DFT results

With DFT-PBEsol, we obtain for Ca$_3$PBr$_3$ in Pm$\bar{3}$m, No. 221 a formation energy of -1.9 eV/atom.
With DFT-r2SCAN, we obtain for CoY$_3$Te in P2$_1$/m, No. 11 (remark: doubtful: it includes the strain energy of another functional's geometry) a formation energy of -0.7 eV/atom.
With DFT-HSE06, we obtain for FeCo3Ni3 in P63/m (remark: doubtful: it includes the strain energy of another functional's geometry) a formation energy of -0.1 eV/atom.
With rVV10, we obtain for GaBa$_6$Sb$_2$ in P$\bar{6}$2m, No. 189 (remark: doubtful: it includes the strain energy of another functional's geometry) a formation energy of -0.7 eV/atom.
With DFT-HSE06, we obtain for Fe$_4$TaHf$_5$ in P4/mmm, No. 123 (remark: doubtful: it includes the strain energy of another functional's geometry) a formation energy of 0.1 eV/atom.
Calculations on Al$_2$Mg$_2$S$_3$Te$_2$ in P$\bar{3}$m1, No. 164 with PET-MAD-S 1.6+D3(BJ) (machine-learned potential) yield a formation energy of -1.2 eV/atom.
With PET-MAD-S 1.6 (machine-learned potential), we obtain for Sn$_3$NbS$_8$ in C2/m, No. 12 (remark: doubtful: it includes the strain energy of another functional's geometry) a formation energy of -0.7 eV/atom.
With DFT (LDA), we obtain for SnV$_2$ZrSe$_8$ in C2, No. 5 (remark: doubtful: it includes the strain energy of another functional's geometry) a formation energy of -0.7 eV/atom.
With DFT-PBEsol, we obtain for Co$_2$La$_4$Si$_3$Ge in Cm, No. 8 a formation energy of -0.6 eV/atom.
With DFT-r2SCAN, we obtain for PdCsCl$_3$ in Ibam, No. 72 a formation energy of -1.4 eV/atom.
With DFT-r2SCAN, we obtain for VZr$_4$N$_4$ in I4/m, No. 87 a formation energy of -1.7 eV/atom.
With r2SCAN+rVV10, we obtain for PdNi$_3$PtLa in Imma, No. 74 a formation energy of -0.5 eV/atom.